First-principles data

With r²SCAN, we obtain for Ag$_5$(PO$_4$)Se (space group P4/nmm) an average atomic basin volume of silver from Bader analysis of 18.9 Å3, an average atomic basin volume of phosphorus from Bader analysis of 2.8 Å3, an average atomic basin volume of oxygen from Bader analysis of 12.9 Å3 and an average atomic basin volume of selenium from Bader analysis of 22.9 Å3.
Calculations on KEuVSe$_4$ (space group P2$_1$/m) with r²SCAN+rVV10 yield an average atomic basin volume of potassium from Bader analysis of 21.5 Å3, an average atomic basin volume of europium from Bader analysis of 20.2 Å3, an average atomic basin volume of vanadium from Bader analysis of 10.6 Å3 and an average atomic basin volume of selenium from Bader analysis of 36.2 Å3.
With r²SCAN, we obtain for dipotassium yttrium pentafluoride (K$_2$YF$_5$) (space group Pnma) an average atomic basin volume of potassium from Bader analysis of 18.3 Å3, an average atomic basin volume of yttrium from Bader analysis of 12.1 Å3 and an average atomic basin volume of fluorine from Bader analysis of 15.7 Å3.
Calculations on Y$_2$CoSn$_4$ (space group Amm2) with r²SCAN yield an average atomic basin volume of yttrium from Bader analysis of 17.4 Å3, an average atomic basin volume of cobalt from Bader analysis of 16.1 Å3 and an average atomic basin volume of tin from Bader analysis of 28.8 Å3.